Simulation summary

## amorphous HfO2 with 6.7 OH per nm², trimethylindium adsorbed on a full inhibitor layer of (dimethylamino)trimethylsilane (bound by SiMe3(NMe2) + H* → SiC3H9* + C2H7N; 2.5 per nm²), 1.19 nm² cell, gas at 10 Pa
transition-state theory on optB88-vdW//r2SCAN+rVV10 results
remark: not checked against measurements; one patch of a glass that a learned potential made; with estimated vibrations
log10 of the equilibrium fractional coverage by the intact molecule, ignoring reactions (250 °C): -10.7

## bare TiN(100), reaction Co(CO)3(NO) → O* + C3CoNO3*, 1.16 nm² cell, gas at 10 Pa
transition-state theory on rev-vdW-DF2//r2SCAN+rVV10 results
remark: this method missed its lab check on sticking probabilities; its electronic state is in doubt; other bonds change too; the adsorbed molecule has a nearly broken bond
Arrhenius activation energy of the reaction from the adsorbed state (250 °C): 0.66 eV
log10 of the rate constant of the reaction from the adsorbed state in s⁻¹ (250 °C): 7.6